Calculated properties

formula, system, method, remark, "ICOHP before modification, averaged over the intact back bonds between Al and lifted surface N bound to 2 added H [eV]", average ICOHP of the intact N–Al back bonds after modification for a lifted surface N atom bonded to 2 added H [eV]
"AlN(10-10), with one F on each top Al and one H on each top N, after adsorbing 8.6 HF per nm²", 0.93 nm² surface cell, r²SCAN+rVV10, "a rebuilt layer, which a real surface needn't reach; from a provisional projection", -5.48, -4.27